First-principles data

Compound  Space group  System  Method  Remark  Result  expt.
OsBe5  F-43m  -  r2SCAN  -  density ρ 7.41 g/cm3; E_compound − E_competing phases 110 meV atom⁻¹; crystal binding energy relative to isolated atoms 4.70 eV per atom; total DOS at the Fermi energy 0.55 per eV per atom  -
La4Fe3O12  P2/m, No. 10  -  r2SCAN+U  the magnetic order is undecided  largest site-resolved magnetic moment 3.70 Bohr magnetons; magnetic polarization J 0.20 T; abs(P(E_F)) 100 %; energy change from FM to the most stable non-FM ordering 0.0 meV per magnetic atom  -
Ba2Mn4GeP3  P4/mmm  -  r2SCAN  -  density ρ 5.08 g/cm3; E_compound − E_competing phases 27 meV atom⁻¹; crystal binding energy relative to isolated atoms 3.99 eV per atom; total DOS at the Fermi energy 0.18 per eV per atom  -
Th6GeSi2  I4/mcm, No. 140  -  r2SCAN  -  total magnetic moment per atom 0.00 μB per atom  -
LuNi2Al3  P6/mmm, No. 191  -  r2SCAN  -  bulk modulus 128 GPa  -
Cs2HgBr4  P2_1/c, No. 14  -  r2SCAN+rVV10  -  total magnetic moment per atom 0.00 μB per atom  -
Al(CO3)F  P-62c  -  r2SCAN  -  total magnetic moment per atom 0.00 μB per atom  -
MoN  P-6m2, No. 187  -  r2SCAN  -  total magnetic moment per atom 0.00 μB per atom  -
MnCoPtSi  F-43m, No. 216  -  r2SCAN  -  mean atomic volume 13.0 Å^3/atom  -
CsNiO2  Cmcm, No. 63  -  r2SCAN+rVV10  -  mean atomic volume 21.2 Å^3/atom  -
RuBe4Si  F-43m  -  r2SCAN  -  computed band gap 0.00 eV  -
LiVPO3F4  P1, No. 1  element: Li  r2SCAN+U  -  energy relative to competing phases after complete removal of lithium 19 meV atom⁻¹  -
LaGdCuO4  Cmcm, No. 63  -  r2SCAN  -  density ρ 7.39 g/cm3; E_compound − E_competing phases 11 meV atom⁻¹; crystal binding energy relative to isolated atoms 6.18 eV per atom  -
MoO2(OH)2  Fmm2, No. 42  -  r2SCAN+D4  -  density ρ 3.61 g/cm3  MoO2(OH)2 (phase not stated): density = 3.112 g/cm³
LiZnFeV2O8  Cm  element: Li  r2SCAN+U  -  computed energy gap E_g of the framework with all Li atoms removed 0.39 eV  -
Ti4H7  P-43m, No. 215  -  r2SCAN  -  density ρ 3.92 g/cm3; E_compound − E_competing phases 1 meV atom⁻¹; crystal binding energy relative to isolated atoms 3.71 eV per atom; total DOS at the Fermi energy 0.49 per eV per atom  -
Heusler Fe2MnAl  -  -  PBE  -  formation energy per atom -0.19 eV per atom  -
Hg3Te2I2  C2, No. 5  -  HSE06  -  computed band gap 2.31 eV  Hg3Te2I2 (monoclinic, C2/c): band gap = 2.1 eV
K6Ti2S9  P1, No. 1  -  r2SCAN+rVV10  -  density ρ 2.25 g/cm3; crystal binding energy relative to isolated atoms 3.90 eV per atom  -
Bi2AcO4I  P4/mmm, No. 123  -  HSE06  -  computed minimum vertical gap between the valence and conduction bands 2.38 eV  -
Sr2Bi2O5  Pnma, No. 62  -  r2SCAN  -  computed band gap 2.67 eV  -
SrCu2SiP3  P42/mmc  -  r2SCAN  -  density ρ 4.22 g/cm3; E_compound − E_competing phases 99 meV atom⁻¹; crystal binding energy relative to isolated atoms 3.95 eV per atom; total DOS at the Fermi energy 0.26 per eV per atom  -
perovskite-type RbNbO3  Amm2  -  r2SCAN  -  density ρ 5.45 g/cm3; E_compound − E_competing phases 28 meV atom⁻¹; crystal binding energy relative to isolated atoms 5.84 eV per atom  -
HP2O2F3  P2_1, No. 4  -  r2SCAN+D4  -  total magnetic moment per atom 0.00 μB per atom  -